WRh$_{7}$ in Fm$\bar{3}$m | DFT-r2SCAN | ΔH$_{f}$: -0.11 eV per atom
Ni$_{3}$Pt in P4/mmm | DFT-r2SCAN | orbital-resolved DOS at E$_{F}$ for Ni 3d (eV⁻¹ per Ni atom): 1.44 | orbital-resolved DOS at E$_{F}$ for Pt 5d (eV⁻¹ per Pt atom): 0.68
Cd$_{2}$MnPuO$_{6}$ in R$\bar{3}$ | r2SCAN+U | net spin moment: 0.70 μ_B/atom
vacancy-ordered double perovskite potassium hexabromopalladate | r2SCAN+rVV10 | CBM effective mass: 0.42 mₑ